Simulation summary

formula & case & method & remark & energy change on moving the solute from its most stable bulk Mo site to the most stable segregation site (negative if bound) [eV] \\
\hline
Ti at the Σ3 (112)[1$\bar{1}$0] twin (coherent, symmetric tilt) in bcc Mo & boundary loaded with 1.37 solute atoms per nm² & RPBE & the same calculation in r2SCAN missed its lab check; the solute's site lies off the boundary plane & 0.13 \\